Computed values

We ran SevenNet-0 (machine-learned potential) on Cr3Fe4 (space group C2/m) and found that its lowest optical phonon frequency at Γ (imaginary shown as negative) is 60.80 cm-1.
We ran PET-OMat-S (machine-learned potential) on a neutral N vacancy (next to 1 Si) in zinc silicon nitride (space group R3m) (vs. pure elements, 28 atoms/cell) and found that its E_form is 1.10 eV.